Computed values

chalcopyrite copper gallium telluride
functional: PBEsol
calculated minimum direct band gap: 0.341 eV
experiment: band gap = 1.24 eV (chalcopyrite, direct)